Computed values

melt-quenched amorphous InGaZnO4 (quench rate 270 K/ps), O atom (bonded to 1 In, 1 Ga and 1 Zn; 3.97 Å from the defect) at an O vacancy (charge +2; the missing O was bonded to 1 In, 1 Ga and 1 Zn; nearest metals Zn at 1.7 Å, In at 2.1 Å, Ga at 2.9 Å, Zn at 3.2 Å and Zn at 3.5 Å) by r2SCAN meta-GGA (remark: not checked against measurements; a learned potential made the glass; includes a lasting rearrangement of the glass; without the cell's charged background, about 0.2 eV higher per unit of positive charge; with the core hole its sign may differ) => O 1s binding energy shift in the initial-state approximation, relative to the O mean in the pristine film 0.66 eV, initial-state chemical shift of the O 1s XPS binding energy from the same atom's defect-free value 0.14 eV